First-principles data

| formula | symmetry | case | method | remark | result |
|---|---|---|---|---|---|
| hexagonal CoGa3Ti2 | P6_3/mmc, no. 194 | (10-10) facet, 8.7 Å thick | r2SCAN | - | surface energy per unit area 1.57 J/m^2 |
| hexagonal In4Ir2Y3 | P-6, no. 174 | neutral iridium on the yttrium site, supercell size: 27 atoms, reference: pure elements | r2SCAN | - | E_f 3.32 eV |
| orthorhombic IrV11 | Immm, no. 71 | (001) facet, 12.5 Å thick | PBEsol | - | work function 4.83 eV |
| rhombohedral ILi2O6Y | R-3, no. 148 | - | HSE06 | - | electron effective mass 0.93 m_e |
| CaTlI3 | P21/m | sheet, 4 layers | HSE06 | - | ionization energy 6.38 eV |
| rhombohedral HfSe2 | R-3m, no. 166 | - | r2SCAN+D3(BJ) | - | elastic stiffness c44 4.47 GPa; Poisson's ratio ν_H in the Hill approximation 0.269 |
| tetragonal CdPb4S3Se2 | I4mm, no. 107 | (100) facet, 8.4 Å thick | TASK | - | ionization energy 4.80 eV |
| hexagonal GaLaRh | P-62m, no. 189 | (10-10) facet, 18.4 Å thick | HSE06 | - | work function 2.53 eV |
| BaSn2O3 | Imma | - | PBEsol | - | volume 21.2 Å^3/atom |
| trigonal Cs2I6Th | P-3m1, no. 164 | (0001) facet, 20.5 Å thick | HISS | doubtful: it includes the strain energy of another functional's geometry | surface energy per unit area 0.02 J/m^2 |
| monoclinic Al3As5Ga3P | Pm, no. 6 | neutral vacancy on the aluminum sublattice (site 1 of 3), supercell size: 24 atoms, reference: pure elements | LDA | doubtful: it includes the strain energy of another functional's geometry | E_f 3.80 eV |
| hexagonal Au2Bi3 | P6_3/mmc, no. 194 | (0001) facet, 20.0 Å thick | HSE06 | - | work function 4.22 eV |